Computed values

formula	symmetry	theory	result	experiment
monoclinic GaInO₃	-	DFT (r2SCAN)	density 6.26 g/cm³; energy above competing phases -1 meV/atom; cohesive energy 4.72 eV/atom	-
hexagonal PtNiSi	P-62m, #189	DFT (r2SCAN)	density 12.39 g/cm³; energy above competing phases 32 meV/atom; cohesive energy 5.62 eV/atom; states at Fermi level 0.23 per eV per atom	-
hexagonal ZnBe₃CuSc	P-6m2, #187	DFT (r2SCAN)	density 4.61 g/cm³; energy above competing phases 39 meV/atom; cohesive energy 3.68 eV/atom; states at Fermi level 0.34 per eV per atom	-
tetragonal Rh₂Ni₄FeMn	P4mm, #99	DFT (r2SCAN)	density 9.41 g/cm³; energy above competing phases 93 meV/atom; cohesive energy 4.76 eV/atom; states at Fermi level 0.67 per eV per atom	-
rhombohedral barium bismuthate	R-3, #148	DFT (r2SCAN)	density 7.24 g/cm³; energy above competing phases 120 meV/atom; cohesive energy 4.44 eV/atom	BaBiO3 (orthorhombic): density = 7.88 g/cm³
orthorhombic InSc₂CuS₄	Pmma, #51	r²SCAN+rVV10	density 4.11 g/cm³; cohesive energy 4.95 eV/atom	-
monoclinic Zr₂Si₂SbTe	P2₁/m, #11	DFT (r2SCAN)	density 6.49 g/cm³; energy above competing phases 74 meV/atom; cohesive energy 4.96 eV/atom; states at Fermi level 0.22 per eV per atom	-
Cs2Ir2PtGe3	Cmcm	DFT (r2SCAN)	density 8.35 g/cm³; energy above competing phases 54 meV/atom; cohesive energy 4.46 eV/atom; states at Fermi level 0.18 per eV per atom	-